DFT results

Calculations on HgN2Si (space group I-42d, no. 122) with PET-OMAD-S (machine-learned potential) yield an elastic stiffness coefficient c44 of 80.90 GPa, a VRH Poisson's ratio of 0.354, a polycrystalline longitudinal sound velocity of 5.405 km s⁻¹, a vt (polycrystal) of 2.572 km s⁻¹ and an elastic Debye temperature θD of 375.2 K.

With HSE, we obtain for MgPb3SnTe5 (space group R3m, no. 160) a theoretical minimum direct band gap of 0.949 eV.

With GGA-PBEsol, we obtain for Mo3V2 (space group R-3m, no. 166) (remark: without LO-TO splitting) a top zone-centre optical mode of 274 1/cm.

With HSE, we obtain for fluorite-type PtSn2 ((111) in-plane biaxial strain of +2%) a minimum optical phonon frequency ω_min at the Γ point (imaginary modes negative) of 116.9 1/cm.